Computed values

formula & symmetry & theory & Rb 4p electron count per atom (filled states) & mean energy of the filled rubidium 4p states measured from the Fermi level [eV] & Pa 6d electron count per atom (filled states) & mean energy of the filled protactinium 6d states measured from the Fermi level [eV] & Pa 5f electron count per atom (filled states) & mean energy of the filled protactinium 5f states measured from the Fermi level [eV] \\
\hline
Rb$_2$PaO$_4$ & No. 139 & r2SCAN & 5.9 & -9.55 & 1.7 & -2.79 & 1.6 & -1.66 \\